Formula, Space group, Functional, Shortest distance between two atoms [Å]
Rb2MnCu2Te4, C2/m, DFT-r2SCAN, 2.540
Pb2SeTe, P2/m, DFT-HSE06, 3.088
tantalum vanadium nitride TaV2N, C2/m, DFT-r2SCAN, 1.953
AlBiS2, P2/c, DFT-r2SCAN, 2.405
Ni2Al5 intermetallic, C2/c, DFT-PBEsol, 2.348
yttrium scandium nitride Y2Sc5N7, C2/m, DFT-HSE06, 2.185
B3PAsSb, Cm, DFT-r2SCAN, 1.954
zirconium nickel sulfide Zr2NiS4, Cm, DFT-HSE06, 2.188
RhCo3Ni2Al6 intermetallic, C2/m, DFT-PBEsol, 2.449
cesium iodide CsI4, P21/c, DFT-r2SCAN, 2.808
rubidium mercury oxide Rb4Hg2O, C2/m, DFT-r2SCAN, 2.696
bismuth indium selenide BiIn3Se6, P21/m, DFT-r2SCAN, 2.634
calcium copper germanide Ca2CuGe2, C2/m, DFT-PBEsol, 2.480
strontium uranium copper sulfide Sr2UCu2S5, C2/m, DFT-PBEsol, 2.280
Pt2Pd3Zn2 intermetallic, C2/m, DFT-r2SCAN, 2.626
W3Mo2Ge2Si8, C2/m, DFT-r2SCAN, 2.575